| compound | space group | functional | result |
|---|---|---|---|
| Bi2Sc4SbAs | No. 10 | r2SCAN+rVV10 | elastic modulus c11 126 GPa; elastic modulus c12 40.8 GPa; elastic modulus c13 53.5 GPa; elastic modulus c22 126 GPa; elastic modulus c23 53.8 GPa; elastic modulus c33 114 GPa |
| CaSn3Te4 | Cmmm | r2SCAN+rVV10 | effective mass of holes in the c direction 0.035 m_e; b-axis hole effective mass 0.053 m_e; hole effective mass along the a axis 0.067 m_e |
| ScMnTlF6 | No. 149 | r2SCAN+U | energy above the hull (EAH) 46 meV atom⁻¹; density 4.35 g/cm3; spin-orbit-corrected formation energy per atom -3.270 eV atom⁻¹ |
| Cr3GaN | P-4m2 | r2SCAN meta-GGA | largest local spin moment inside an integration sphere 2.43 Bohr magnetons |
| Pd8MgTe2 | No. 2 | r2SCAN meta-GGA | dNN(Pd–Te) 2.59 angstrom; dNN(Mg–Pd) 2.64 angstrom |
| GaCo4 | No. 87 | r2SCAN meta-GGA | d ln M/d ln V 0.50; bulk modulus 184 GPa |
| GdOI | P4/nmm | r2SCAN+rVV10 | Néel temperature 2.6 K; molecular-field ordering temperature 12 K; Curie–Weiss temperature -28 K; magnon bandwidth 0.89 meV; speed of the fastest magnons 0.20 km s⁻¹ |
| RbTl3Se2O8 | No. 164 | r2SCAN meta-GGA | Bader partial charge averaged over Rb sites 0.89 e; Bader partial charge averaged over Tl sites 0.83 e; Bader partial charge averaged over Se sites 2.95 e; Bader partial charge averaged over O sites -1.16 e |